At the r²SCAN on HSE06 geometries level, Mo on In's site next to interstitial O in bixbyite In2O3 (Ia-3) (charge 0, spin 1/2, on the In site with 6 O at a mean 2.19 Å, about C1 symmetry, nucleus: In with 6 O at 2.13 to 2.24 Å, 3.42 Å from the atom with the most spin) (remark: the isotropic part lacks core polarization) shows a ¹¹⁵In isotropic hyperfine constant of 234 MHz and an axial component of the ¹¹⁵In hyperfine tensor, (A∥ − a_iso)/2 of 2.90 MHz.